First-principles data

Q: What does rev-vdW-DF2 give for CH₃C(C)CH* → CH₃CC* + CH* on Al-terminated RuAl(100) (remark: this method missed its lab check)?
A: The activation energy (E_a) relative to the adsorbed reactant state is 1.71 eV.

Task: estimate the optB88-vdW//rev-vdW-DF2 result for O–O bond breaking (O₂* → 2 O*) on Rh(111) at an acac precoverage of 1.9 per nm² (1.57 nm² cell, acac: acetylacetonate) (remark: the same calculation in rev-vdW-DF2 missed its lab check on clean surfaces' barriers).
Answer: activation energy (E_a) relative to the adsorbed reactant state 0.07 eV and E_a of the reverse step, with the products adsorbed apart as the reference 2.56 eV

Task: estimate the r²SCAN+rVV10//rev-vdW-DF2 result for the decomposition of chemisorbed or physisorbed SiHCl to surface-bound SiCl and H on Ni/Si-terminated NiSi(111) (remark: the same calculation in rev-vdW-DF2 missed its lab check; the saddle is mainly another motion than the bond's breaking).
Answer: activation energy (E_a) relative to the adsorbed reactant state 0.26 eV

Q: What does optB88-vdW//rev-vdW-DF2 give for the reaction Ti(N(CH3)2)2(NH2)(Cp)* → Ti(N(CH3)2)2(Cp)* + NH2* on N/Ti-terminated TiN(100) (remark: the same calculation in rev-vdW-DF2 missed its lab check)?
A: The activation energy (E_a) relative to the adsorbed reactant state is 0.94 eV.

Q: What does optB88-vdW//rev-vdW-DF2 give for ligand dissociation Cu(CH₃N(CH₃)CH₂CH(CH₂)O)* → Cu* + CH₃N(CH₃)CH₂CH(CH₂)O* on the Al-terminated (001) face of θ-CuAl₂ (remark: the same calculation in rev-vdW-DF2 missed its lab check)?
A: The activation energy (E_a) relative to the adsorbed reactant state is 0.51 eV.

Q: What does RPBE//rev-vdW-DF2 give for MoHOCl₂(a) → MoOCl₂(a) + H(a) on the Mo(110) facet (remark: a pose with a barely broken bond is lower; only an estimate, as no saddle converged)?
A: The activation energy (E_a) relative to the adsorbed reactant state is 0.08 eV.

Task: estimate the r²SCAN+rVV10//rev-vdW-DF2 result for the decomposition of chemisorbed or physisorbed NH₂CH₂CH₂NH to surface-bound NH₂CH₂CH₂N and H on Al/Ni-terminated NiAl(110) (remark: the same calculation in rev-vdW-DF2 missed its lab check).
Answer: activation energy (E_a) relative to the adsorbed reactant state 1.04 eV

Task: estimate the rev-vdW-DF2 result for (CH₃)₂NNH₂(a) → CH₃N(CH₂)NH₂(a) + H(a) on the Ir(111) facet (remark: this method missed its lab check).
Answer: activation energy (E_a) relative to the adsorbed reactant state 0.74 eV and apparent activation energy relative to the gas-phase reactant -1.11 eV

Q: What does optB88-vdW//rev-vdW-DF2 give for SiHCl₂(a) → SiHCl(a) + Cl(a) on the Cu(111) facet (remark: the same calculation in rev-vdW-DF2 missed its lab check)?
A: The activation energy (E_a) relative to the adsorbed reactant state is 0.26 eV.

Q: What does RPBE//rev-vdW-DF2 give for surface decomposition of MoO₂I* to MoOI* + O* on the Si termination of Mo₃Si(110)?
A: The activation energy (E_a) relative to the adsorbed reactant state is 0.95 eV.

Task: estimate the r²SCAN+rVV10//rev-vdW-DF2 result for SiI₂OCH(CH₃)₂(ads) → CH₃CH(CH₃)O(ads) + SiI₂(ads) on C54-phase TiSi₂(111) with Si termination (remark: the same calculation in rev-vdW-DF2 missed its lab check).
Answer: activation energy (E_a) relative to the adsorbed reactant state 0.58 eV

Q: What does RPBE//rev-vdW-DF2 give for the reaction Mo((CH3)3CN)2(CH3NCH2)(N(CH3)2)* → Mo((CH3)3CN)2(N(CH3)2)* + CH3NCH2* on Si-terminated tetragonal MoSi2(112)?
A: The activation energy (E_a) relative to the adsorbed reactant state is 0.61 eV.

Q: What does r²SCAN+rVV10//rev-vdW-DF2 give for the reaction Ru(acac)(CO)* → Ru(acac)* + CO* on Ru(10-15) (acac: acetylacetonate) (remark: the same calculation in rev-vdW-DF2 missed its lab check)?
A: The activation energy (E_a) relative to the adsorbed reactant state is 0.17 eV.

Q: What does r²SCAN+rVV10//rev-vdW-DF2 give for the reaction Al(CH3CH(CH2)CH3)F* → Al(CH3CH(CH2)CH3)* + F* on Al-terminated Al3Ta(110) (remark: the same calculation in rev-vdW-DF2 missed its lab check; the top lies below the separated reactants or products)?
A: The activation energy (E_a) relative to the adsorbed reactant state is 0.68 eV.

Q: What does rev-vdW-DF2 give for the formation of Al(CH₃CH(CH₂)CH₃)* and acac* from Al(CH₃CH(CH₂)CH₃)(acac)* on the Al/Ir-terminated (110) facet of IrAl (acac: acetylacetonate) (remark: this method missed its lab check; the saddle has no imaginary mode on a rigid slab; the surface itself rearranges)?
A: The activation energy (E_a) relative to the adsorbed reactant state is 1.38 eV.

Task: estimate the rev-vdW-DF2 result for CH₂NH* → CH₂* + NH* on Al-terminated Al₃Ti(110) (remark: this method missed its lab check).
Answer: activation energy (E_a) relative to the adsorbed reactant state 0.97 eV and apparent activation energy relative to the gas-phase reactant -0.62 eV

Task: estimate the rev-vdW-DF2 result for the reaction SiF2* → SiF* + F* on Si-terminated MnP-type RhSi(011) (axes b < a < c) (remark: this method missed its lab check).
Answer: activation energy (E_a) relative to the adsorbed reactant state 0.49 eV and apparent activation energy relative to the gas-phase reactant -2.00 eV

Task: estimate the RPBE//rev-vdW-DF2 result for the reaction N(CH3)2* → CH3NCH2* + H* on W(110).
Answer: activation energy (E_a) relative to the adsorbed reactant state 0.54 eV

Task: estimate the r²SCAN+rVV10//rev-vdW-DF2 result for the reaction CH3CH2CH* → CH3CH2C* + H* on Si-terminated ZrSi2(021) (axes c < a < b) (remark: the same calculation in rev-vdW-DF2 missed its lab check).
Answer: activation energy (E_a) relative to the adsorbed reactant state 0.82 eV

Task: estimate the optB88-vdW//rev-vdW-DF2 result for the reaction CH3Cl* → CH3* + Cl* on Co(0001) (remark: the same calculation in rev-vdW-DF2 missed its lab check).
Answer: activation energy (E_a) relative to the adsorbed reactant state 0.49 eV and apparent activation energy relative to the gas-phase reactant -0.02 eV

Task: estimate the RPBE//rev-vdW-DF2 result for the decomposition of chemisorbed or physisorbed CH₂NC(CH₃)NC to surface-bound CHNC(CH₃)NC and H on Co/Si-terminated CoSi(100).
Answer: activation energy (E_a) relative to the adsorbed reactant state 0.96 eV

Task: estimate the rev-vdW-DF2 result for the reaction SiCl3CH3* → CH3* + SiCl3* on Ni(111) (remark: this method missed its lab check; the path may rise further; only an estimate, as no saddle converged; further bonds break past the saddle).
Answer: activation energy (E_a) relative to the adsorbed reactant state 0.31 eV and apparent activation energy relative to the gas-phase reactant -0.17 eV

Q: What does optB88-vdW//rev-vdW-DF2 give for the reaction SiH₃SiH₂SiH₂* → SiH₂SiH₂* + SiH₃* on Ru/Si-terminated CsCl-type RuSi(110) (remark: the same calculation in rev-vdW-DF2 missed its lab check; an adsorbate has partly split; the saddle has no imaginary mode on a rigid slab; an earlier saddle may be higher; further bonds break past the saddle)?
A: The activation energy (E_a) relative to the adsorbed reactant state is 1.23 eV.

Task: estimate the RPBE//rev-vdW-DF2 result for SiBr₂CH₃* → CH₃* + SiBr₂* on Si-terminated NbSi₂(101̄2).
Answer: activation energy (E_a) relative to the adsorbed reactant state 1.03 eV